DFT results

compound & system & theory & remark & result \\
\hline
otherwise H-covered Si(110) & reaction SiH2Cl2(g) → SiH2Cl* + Cl* (dissociative adsorption) at two top atoms that surface each other across a trough (bare Si and bare Si), 1.25 nm² cell & r²SCAN+rVV10 & not checked against measurements & reactant adsorption energy (negative if bound) -0.30 eV; energy change on going from the separated reactants to the product -2.32 eV \\
α-cristobalite SiO2(101) with single silanols (one OH per surface Si) at 4.9 per nm² & reaction O-H* + Hf(OiPr)4 → O-Hf(OiPr)3* + iPrOH (first ligand exchange), 1.63 nm² simulation cell & r²SCAN+rVV10 & not checked against measurements & reactant adsorption energy (negative if bound) -1.69 eV; energy of reaction between isolated reactants and isolated products -1.42 eV; reaction energy from separated reactants to adsorbed products, before desorption -2.33 eV; energy of desorption of the gaseous product 0.91 eV \\